{"formula": "L12 Rh3Ti", "case": "-1.5% [001] uniaxial strain", "xc": "r2SCAN", "remark": "without LO-TO splitting", "ω_max(Γ) [1/cm]": 225}
{"formula": "K2TeCl4I2", "sg": "I4/mmm", "case": "at 4.5 GPa", "xc": "r²SCAN+D3(BJ)-ATM", "remark": "without LO-TO splitting", "ω_max(Γ) [1/cm]": 315}
{"formula": "Hf3SSe3Te2", "sg": "P3m1", "xc": "rVV10", "remark": "without LO-TO splitting", "ω_max(Γ) [1/cm]": 275}
{"formula": "Hf2Ti4CN5", "sg": "P3m1", "xc": "PET-MAD-S 1.6 (machine-learned potential)", "remark": "without LO-TO splitting", "ω_max(Γ) [1/cm]": 639}